interstitial O near the a-Al2O3/a-In3GaZn2O8 interface, 1.3 Å from interface 1 in a-Al2O3, bonded to 2 O for q = +2 and to 3 Al for q = -2 | HISS (remark: one site in one model; a metastable level in HSE06; the defect moves or rebonds away from this site; its depth differs with its charge; the same calculation in HSE06 missed its lab check) | transition level above valence band of amorphous In3GaZn2O8 (-1/-2): 1.76 eV